Calculated properties

## chemisorbed O on 1 ML of Pt on Os-covered Ta(110)
PET-MAD (a learned potential) results
oxygen adsorption energy (θ = 1/4 ML): -2.56 eV
differential O adsorption energy from 1/4 to 1/2 ML: -1.27 eV
ΔE_ads(O, 1/2 → 1 ML): -0.112 eV
perpendicular stretch frequency ν_⊥ of O adatoms at 1/4 ML: 414 cm^-1

## oxygen on a monolayer of Hf on Pt on Zr(0001) at +2.2% strain
PET-MAD (a learned potential) results
oxygen adsorption energy (θ = 1/4 ML): -7.58 eV
differential O adsorption energy from 1/4 to 1/2 ML: -7.10 eV
ΔE_ads(O, 1/2 → 1 ML): -6.78 eV
perpendicular stretch frequency ν_⊥ of O adatoms at 1/4 ML: 437 cm^-1